| Compound | Space group | Case | Theory | Remark | Result |
|---|---|---|---|---|---|
| titanium trialuminide | I4/mmm | off-center H on the Al site, Al site (2b) in the TiAl3-type structure | PBEsol | not checked against measurements | formation energy relative to that of H's most stable site (extreme Al-rich limit, where a native defect costs no energy) 2.17 eV; formation energy relative to that of H's most stable site (extreme Ti-rich limit, where a native defect costs no energy) 1.55 eV; formation energy relative to that of H's most stable site (chemical potentials midway between their two extremes) 1.86 eV |
| elemental ruthenium | P63/mmc | off-center H on the Ru site | r²SCAN | not checked against measurements | formation energy relative to that of H's most stable site 2.29 eV |